orthorhombic MgZnSnO4 (Imma), substitutional Bi impurity at the Sn site, substitution level 1/4 by DFT-PBEsol -> unit-cell edge length a 6.097 Å, b 6.316 Å, unit-cell edge length c 8.735 Å, ⟨d_NN⟩ (dopant site, 6-fold coordination) 2.223 Å, volume change per atom 2.363 %
rhombohedral LuGaAl2O6 (R3) by DFT-PBE -> unit-cell edge length a 5.065 Å, unit-cell edge length c 13.78 Å
rhombohedral Cd2Zn3S4Te (R3m) by PET-OMat-S (machine-learned potential) -> VRH shear modulus G 20.79 GPa, Hill Young's modulus E_H 55.22 GPa, single-crystal elastic constant C11 78.14 GPa, single-crystal elastic constant C12 39.82 GPa, single-crystal elastic constant C13 34.89 GPa, single-crystal elastic constant C33 109.4 GPa
monoclinic Al6AsP2Sb3 (Cm), substitutional Sn impurity at the As site, substitution level 1/4 by PBE+D3(BJ) (remark: doubtful: it includes the strain energy of another functional's geometry) -> ΔE_sub 1.44 eV
galena (PbS) (Fm-3m), neutral S interstitial, 32-atom cell by HSE06@PBE -> theoretical largest energy gap near the Fermi level 0.540 eV, theoretical energy gap between occupied and unoccupied states 0.540 eV [experimental value: undoped PbS (Fm-3m): band gap = 0.42 eV (300 K)]
trigonal MnSe (P-3m1), neutral Se-site vacancy, 36 atoms/cell by DFT-PBEsol -> average outward movement of the atoms coordinating the defect site -0.363 Å, largest host-atom relaxation distance 1.315 Å
triclinic Y2Sc4AlGaN8 (P1) by SCAN (remark: doubtful: it includes the strain energy of another functional's geometry) -> E_mix (ref. YSc2AlN4 and YSc2GaN4, both Cm) 0.915 meV per atom
orthorhombic In2AlP3 (Imm2) by DFT-r2SCAN -> mean atomic volume 23.8 A^3/atom
monoclinic LiNbO3 (C2/c), (001) slab, film 19.6 angstroms in thickness by LAK -> theoretical VBM–CBM gap 3.02 eV [experimental value: bulk LiNbO3 (trigonal, R3c): band gap = 4.0 eV]
orthorhombic Cd4Se2STe (Pmm2) by DFT-PBE -> electron band mass 0.06 m_0
monoclinic Y2ScGaN4 (Cm), (010) slab, film 8.1 angstroms in thickness by HSEsol -> ionization potential (IP) 3.98 eV
trigonal Ti3CN2 (P-3m1), (10-10) slab, film 7.9 angstroms in thickness by DFT-PBE -> mean density of states in a window of roughly ±0.2 eV centred on E_F 0.416 states/eV per atom